Simulation summary

A complex of a germanium-on-aluminum substitution and a sulfur-on-nitrogen substitution (GeAl–SN) in wurtzite AlN [P63mc, hexagonal] (charge +1, spin 1/2, about Cs symmetry, nucleus: N with 3 Al at 1.89 to 1.91 Å and 1 Ge at 1.91 Å, 1.91 Å from the atom with the most spin) was studied in PBEsol on HSE06 geometries (remark: this charge is never the stable one), where its ¹⁴N Fermi contact hyperfine constant equals 43.0 MHz, its ¹⁴N dipolar HFCC A_dip (A∥ = A_iso + 2A_dip) equals 4.29 MHz, its quadrupolar coupling constant C_Q for nitrogen-14 equals 1.70 MHz and its atomic spin population (Voronoi partitioning) equals 0.096 electrons.